DFT-PBEsol gives a sheet of InSbS (Cm) (1 layer) a hole conductivity effective mass (directional harmonic mean) of 0.919 m0. DFT-HSE06 gives monoclinic CdSn3At8 (#6) a hole conductivity effective mass (directional harmonic mean) of 0.670 m0. vdW-DF2 gives monoclinic CdGa2GeO6 (#15) (remark: doubtful) a hole conductivity effective mass (directional harmonic mean) of 7.796 m0. r2SCAN+D3(BJ) gives a 2D sheet of rhombohedral TiCl2 (#160) (2 ML) a hole conductivity effective mass (directional harmonic mean) of 0.601 m0. DFT-r2SCAN predicts that monoclinic Zn2Hg2S3Se (#6) (remark: doubtful) has a hole conductivity effective mass (directional harmonic mean) of 0.694 m0. DFT-r2SCAN predicts that HfSnS4 (Imma) has a hole conductivity effective mass (directional harmonic mean) of 0.738 m0. HISS+SOC gives monoclinic BaAgSbSe3 (#11) (remark: doubtful) a hole conductivity effective mass (directional harmonic mean) of 0.899 m0. rVV10 gives a 2D sheet of hexagonal PbO (#186) (4 ML) (remark: doubtful) a hole conductivity effective mass (directional harmonic mean) of 2.954 m0. r2SCAN+SOC predicts that Ga5N2P2As (Imm2) has a hole conductivity effective mass (directional harmonic mean) of 0.211 m0. r2SCAN+D3(BJ) gives a 2D sheet of triclinic ScPS4 (#2) (2 ML) a hole conductivity effective mass (directional harmonic mean) of 1.673 m0. DFT-PBEsol predicts that Ba4LiAg3Hf2S10 (P1) has a hole conductivity effective mass (directional harmonic mean) of 0.704 m0. r2SCAN+D3(BJ) predicts that monoclinic Te2AsPS (#12) (remark: doubtful) has a hole conductivity effective mass (directional harmonic mean) of 0.286 m0. DFT (LDA) gives trigonal CsAgTeCl6 (#149) (remark: doubtful) a hole conductivity effective mass (directional harmonic mean) of 3.784 m0. TM gives tetragonal Ba4Hf2ZrTiS12 (#107) a hole conductivity effective mass (directional harmonic mean) of 0.599 m0. r2SCAN+D3(BJ) gives a sheet of SiBiTe3 (P-31m) (2 layers) a hole conductivity effective mass (directional harmonic mean) of 0.664 m0. v2-sregTM gives a 2D sheet of beta-CuI (#164) (1L nanosheet) a hole conductivity effective mass (directional harmonic mean) of 0.596 m0. DFT-r2SCAN predicts that orthorhombic La2YLuO4Te2 (#38) has a hole conductivity effective mass (directional harmonic mean) of 0.516 m0, a polycrystalline shear modulus in the Voigt-Reuss-Hill approximation of 28.75 GPa, a Hill Young's modulus E_H of 76.95 GPa, an energy of mixing ΔE_mix (reference states: LaYO2Te and LaLuO2Te, both in space group I4mm) of -0.180 meV/atom, a polycrystalline Poisson's ratio ν (Hill average) of 0.338 and a longitudinal wave velocity of the polycrystalline aggregate of 4.109 km s⁻¹. rev-vdW-DF2 gives triclinic Re2SSe2Te (#2) a hole conductivity effective mass (directional harmonic mean) of 0.817 m0. r2SCAN+rVV10 predicts that monoclinic NiVO4 (#15) (remark: doubtful) has a hole conductivity effective mass (directional harmonic mean) of 2.465 m0. DFT-r2SCAN gives α-Bi2O3 (P21/c) a hole conductivity effective mass (directional harmonic mean) of 1.197 m0. DFT-PBEsol gives Be3HgTeS3 (R3m) a hole conductivity effective mass (directional harmonic mean) of 0.315 m0, a polycrystalline shear modulus in the Voigt-Reuss-Hill approximation of 35.01 GPa, a Hill Young's modulus E_H of 90.61 GPa, a largest normal-mode wavenumber at the simulation cell's Brillouin-zone center of 557.5 cm⁻¹, an energy of mixing ΔE_mix (reference states: Be3HgTe4 and Be3HgS4, both in space group P-43m) of 58.48 meV/atom and a polycrystalline Poisson's ratio ν (Hill average) of 0.294. DFT-PBEsol predicts that tetragonal CaMgW2O8 (#82) (remark: doubtful) has a hole conductivity effective mass (directional harmonic mean) of 1.923 m0. vdW-DF-cx predicts that monoclinic Li3PSSe3 (#8) has a hole conductivity effective mass (directional harmonic mean) of 1.087 m0. PBEsol+D3 gives Al5P2AsSb2 (Imm2) a hole conductivity effective mass (directional harmonic mean) of 0.314 m0. DFT-PBEsol gives tetragonal BaPdTe (#109) (remark: doubtful) a hole conductivity effective mass (directional harmonic mean) of 0.438 m0. r2SCAN+D3(BJ) predicts that a 2D sheet of monoclinic PbCdI4 (#12) (1L nanosheet) has a hole conductivity effective mass (directional harmonic mean) of 0.832 m0. DFT-PBEsol predicts that Zn4TeSSe2 (Pm) has a hole conductivity effective mass (directional harmonic mean) of 0.246 m0, a polycrystalline shear modulus in the Voigt-Reuss-Hill approximation of 27.64 GPa, a Hill Young's modulus E_H of 72.24 GPa, a largest normal-mode wavenumber at the simulation cell's Brillouin-zone center of 292.3 cm⁻¹, an energy of mixing ΔE_mix (reference states: Zn2SSe and Zn2TeSe, both in space group Pmc21) of 24.62 meV/atom and a polycrystalline Poisson's ratio ν (Hill average) of 0.307. HISS gives a 2D sheet of triclinic NiV2F12 (#2) (2 ML) (remark: doubtful) a hole conductivity effective mass (directional harmonic mean) of 6.442 m0. rVV10 gives a 2D sheet of rhombohedral Pt3NiO8 (#166) (2 ML) a hole conductivity effective mass (directional harmonic mean) of 4.499 m0. DFT-PBEsol gives Ba3As2S8 (P-3m1) (remark: doubtful) a hole conductivity effective mass (directional harmonic mean) of 0.651 m0. r2SCAN+D3(BJ)-ATM gives a 2D sheet of rhombohedral HfPt2S6 (#148) (2 ML) a hole conductivity effective mass (directional harmonic mean) of 1.044 m0. vdW-DF2 gives monoclinic Mg4La4N4SO3 (#8) (remark: doubtful) a hole conductivity effective mass (directional harmonic mean) of 1.824 m0.